RS-DDH gives cubic aluminium antimonide a calculated width of the largest electronic gap close to EF of 1.751 eV and a calculated highest occupied to lowest unoccupied eigenvalue gap of 1.751 eV. In experiments on AlSb (F-43m), the band gap is 1.6 eV (zincblende, 0 K).
MACE-MPA-0 (machine-learned potential) gives Ag₂GeHgS₂Te₂ in C2 an atomic volume of 28 Å³/atom.